DFT results

Compound & System & Method & Remark & Result \\
\hline
wurtzite GaN with 8.33% Lu on the cation sublattice & (0001) film, equibiaxial strain +3%, one SQS realization (Ga44Lu4N48), single polarization domain & r2SCAN+rVV10 & - & clamped-ion piezoelectric constant e33 -0.73 C/m2; piezoelectric tensor component e33, internal-displacement contribution 2.28 C/m2; C33 at fixed internal atomic coordinates 392 GPa \\
wurtzite AlN with Er on 50% of the cation sites & stress-free, one quasi-random Al24Er24N48 cell, single domain & r2SCAN+rVV10 & - & clamped-ion piezoelectric constant e33 -0.45 C/m2; piezoelectric tensor component e33, internal-displacement contribution 3.09 C/m2; C33 at fixed internal atomic coordinates 326 GPa \\
Sc/V co-substituted Pca2₁ ZrO2 (Sc on 3.12% of cation sites, V on 3.12% of cation sites) & fully relaxed (zero stress), one Zr30ScVO64 SQS realization, single ferroelectric domain, Voigt axes 1 ∥ long lattice vector and 3 ∥ P counted from fluorite & r2SCAN+rVV10 & - & clamped-ion piezoelectric constant e33 0.65 C/m2; piezoelectric tensor component e33, internal-displacement contribution -2.39 C/m2; C33 at fixed internal atomic coordinates 426 GPa \\
Hf0.5Zr0.5O2:Ga (Pca2₁, 6.25% cation-site substitution, 1.56% of O sites vacant for charge balance) & (001) thin film under +2% epitaxial strain, equal biaxial, one Hf15Zr15Ga2O63 SQS supercell, single-domain, Cartesian 1 along the longest lattice vector of the polar cell, 3 along +P with fluorite as the zero of polarization & r2SCAN+rVV10 & - & clamped-ion piezoelectric constant e33 0.52 C/m2; piezoelectric tensor component e33, internal-displacement contribution -2.35 C/m2; C33 at fixed internal atomic coordinates 419 GPa \\
Pca21-phase Hf0.5Zr0.5O2 doped with 6.25% La and 3.12% Ce (cation-site basis) and containing 1.56% compensating O vacancies (O-site basis) & fully relaxed (zero stress), one Zr15Hf14La2CeO63 SQS realization, single ferroelectric domain, Voigt axes 1 ∥ long lattice vector and 3 ∥ P counted from fluorite & r2SCAN+rVV10 & - & clamped-ion piezoelectric constant e33 0.58 C/m2; piezoelectric tensor component e33, internal-displacement contribution -2.10 C/m2; C33 at fixed internal atomic coordinates 420 GPa \\
polar orthorhombic (Pca21) HfO2 with Tm on 12.5% of the cation sites and compensating vacancies on 3.12% of the O sites & stress-free, one quasi-random Hf28Tm4O62 cell, single domain, axis 1 the long one and 3 along the polarization as counted from fluorite & r2SCAN+rVV10 & - & clamped-ion piezoelectric constant e33 0.50 C/m2; piezoelectric tensor component e33, internal-displacement contribution -1.18 C/m2; C33 at fixed internal atomic coordinates 437 GPa \\
Hf0.5Zr0.5O2:Zn (Pca2₁, 6.25% cation-site substitution, 3.12% of O sites vacant for charge balance) & fully relaxed (zero stress), one Hf15Zr15Zn2O62 SQS realization, single ferroelectric domain, Voigt axes 1 ∥ long lattice vector and 3 ∥ P counted from fluorite & r2SCAN+rVV10 & - & clamped-ion piezoelectric constant e33 0.55 C/m2; piezoelectric tensor component e33, internal-displacement contribution -1.48 C/m2; C33 at fixed internal atomic coordinates 436 GPa \\
polar orthorhombic (Pca21) ZrO2 with Al on 3.12% of the cation sites and Ta on 3.12% of the cation sites & stress-free, one quasi-random Zr30AlTaO64 cell, single domain, axis 1 the long one and 3 along the polarization as counted from fluorite & r2SCAN+rVV10 & - & clamped-ion piezoelectric constant e33 0.64 C/m2; piezoelectric tensor component e33, internal-displacement contribution -2.42 C/m2; C33 at fixed internal atomic coordinates 431 GPa \\
polar orthorhombic (Pca21) ZrO2 with Y on 6.25% of the cation sites, Sc on 6.25% of the cation sites and compensating vacancies on 3.12% of the O sites & stress-free, one quasi-random Zr28Y2Sc2O62 cell, single domain, axis 1 the long one and 3 along the polarization as counted from fluorite & r2SCAN+rVV10 & a more distorted form of the stress-free polar phase is lower & clamped-ion piezoelectric constant e33 0.55 C/m2; piezoelectric tensor component e33, internal-displacement contribution -1.61 C/m2; C33 at fixed internal atomic coordinates 418 GPa \\
wurtzite GaN with Zn on 8.33% of the cation sites and O on 8.33% of the anion sites & σ = 0, monodomain, single SQS configuration, Ga44Zn4N44O4 & r2SCAN+rVV10 & - & clamped-ion piezoelectric constant e33 -0.85 C/m2; piezoelectric tensor component e33, internal-displacement contribution 1.67 C/m2; C33 at fixed internal atomic coordinates 450 GPa \\
wurtzite-structure AlN containing 16.7 at.% magnesium and 16.7 at.% zirconium relative to total cations & (0001) film, equibiaxial strain -3%, one SQS realization (Al32Mg8Zr8N48), single polarization domain & r2SCAN+rVV10 & - & clamped-ion piezoelectric constant e33 -0.66 C/m2; piezoelectric tensor component e33, internal-displacement contribution 2.23 C/m2; C33 at fixed internal atomic coordinates 439 GPa \\
wurtzite-structure GaN containing 33.3 at.% magnesium and 16.7 at.% tantalum relative to total cations & σ = 0, monodomain, single SQS configuration, Ga24Mg16Ta8N48 & r2SCAN+rVV10 & - & clamped-ion piezoelectric constant e33 -0.64 C/m2; piezoelectric tensor component e33, internal-displacement contribution 2.42 C/m2; C33 at fixed internal atomic coordinates 380 GPa \\
wurtzite Al0.67Sc0.33N with Hf on 12.5% of the cation sites and compensating vacancies on 4.17% of the cation sites & stress-free, one quasi-random Al24Sc16Hf6N48 cell, single domain & r2SCAN+rVV10 & functionals disagree widely & clamped-ion piezoelectric constant e33 -0.29 C/m2; piezoelectric tensor component e33, internal-displacement contribution 3.71 C/m2 \\
wurtzite-structure GaN containing 12.5 at.% strontium and 12.5 at.% tin relative to total cations & σ = 0, monodomain, single SQS configuration, Ga36Sr6Sn6N48 & r2SCAN+rVV10 & the gap is narrow, which makes responses unsure & clamped-ion piezoelectric constant e33 -0.75 C/m2; piezoelectric tensor component e33, internal-displacement contribution 1.53 C/m2; C33 at fixed internal atomic coordinates 375 GPa \\
wurtzite AlN with 33.3% In on the cation sublattice & (0001) film, equibiaxial strain -2%, one SQS realization (Al32In16N48), single polarization domain & r2SCAN+rVV10 & - & clamped-ion piezoelectric constant e33 -0.68 C/m2; piezoelectric tensor component e33, internal-displacement contribution 1.68 C/m2; C33 at fixed internal atomic coordinates 459 GPa \\
wurtzite ZnO with 25% Be on the cation sublattice & (0001) film, equibiaxial strain -2%, one SQS realization (Zn36Be12O48), single polarization domain & r2SCAN+rVV10 & linear only in small strains & clamped-ion piezoelectric constant e33 -0.70 C/m2; piezoelectric tensor component e33, internal-displacement contribution 1.30 C/m2; C33 at fixed internal atomic coordinates 384 GPa \\